DFT results

transition-state theory on optB88-vdW//r2SCAN+rVV10 gives the reaction O-H* + CoCp2 → O-Co(C5H5)* + CpH (CoCp2 = bis(cyclopentadienyl)cobalt) at a full inhibitor layer of (dimethylamino)trimethylsilane (bound by SiMe3(NMe2) + H* → SiC3H9* + C2H7N; 0.7 per nm²) on methylated amorphous SiO2 with 2.8 × 10¹⁴ Si-CH3/cm² and 1.4 × 10¹⁴ OH/cm² (SiOCH model) (surface cell area 1.45 nm², p = 10 Pa) (remark: not checked against measurements; one patch of a glass that a learned potential made; the slab may have a lower form; with estimated vibrations) an Arrhenius E_a of the reaction from the adsorbed state at 250 °C of 1.53 eV, a base-10 logarithm of the unimolecular rate constant from the adsorbed state in s⁻¹ at 250 °C of -2.7, a log10(k_rev/s⁻¹) at 250 °C of 6.8, an Arrhenius desorption energy E_des of the gaseous product, T = 250 °C of 1.16 eV, a log10 of the rate coefficient for desorption of the gaseous product in s⁻¹ at 250 °C of 8.0 and a log10 of the probability of reaction per gas-surface collision at 250 °C of -12.5.